When normal spinel Mg2TiO4 in Fd-3m is calculated with DFT (PBE), the crystal density is 3.520 g/cm³, the mean nearest-neighbour distance is 1.924 angstrom, the lattice constant a is 8.461 angstrom and the average distance from the Ti site to its 4 nearest neighbors is 1.852 angstrom. Experiment gives it a density of 3520 kg/m³ (cubic) and a = 8.44 Å (spinel, inverse spinel).
We ran DFT (PBE) on InAl2Sb3 in P3m1 and found that its crystal density is 4.627 g/cm³, its mean nearest-neighbour distance is 2.714 angstrom, its lattice constant a is 4.486 angstrom, its unit-cell edge length c is 11.00 angstrom and its average distance from the Sb site to its 4 nearest neighbors is 2.749 angstrom.